With PBEsol ΔSCF on r²SCAN+rVV10 geometries, we obtain for a C atom (in C10H25HfN2O; bonded to O and 3 C) of the adsorbed product of the step O-Hf(NEtMe)3* + tBuOH → O-Hf(NEtMe)2(OtBu)* + HNEtMe (earlier: Hf(NEtMe)4 binds at O-H and loses NEtMe as HNEtMe) on OH-terminated α-cristobalite SiO₂(101) bearing 4.9 single Si–OH groups per square nanometer (adsorbed at an areal density of 0.61/nm²) (remark: its lab check passed, but had no case like this; the product may have lower forms) a C 1s binding energy (referenced to the vacuum level of the adsorbate-free surface, calibrated to one measured line) of 291.83 eV.